Calculated properties

Si(100)-(2×1) with the dangling bond of every dimer atom saturated by one F, O atom (in CO2; bonded to C, and to Si of the surface) of reacted CO2 (inserted into a surface Si-Si bond), adsorbed at a surface density of 0.85 × 10¹⁴ per cm² by PBEsol ΔSCF on r2SCAN+rVV10 geometries (remark: other products may be lower) => EB(O 1s) (adsorbate-free surface E_vac = 0, calibrated to one experimental line) 538.38 eV